Simulation summary

Formula  Symmetry  Case  Theory  Remark  Result
BiIn2S4  #74  +4.5% strain applied along the [010] axis  MS-PBEl  doubtful: the average over energy may be far from the value at the Fermi level itself, and can even change the other way  mean density of states in a window of roughly ±0.4 eV centred on EF 0.252 states/eV per atom
CuCo2Ca2  #71  120° spiral magnetic order  PBEsol  -  mean density of states in a window of roughly ±0.4 eV centred on EF 1.023 states/eV per atom; largest atomic spin magnetic moment 0.954 μB; E − E(parallel-spin start) -7.597 meV per Co atom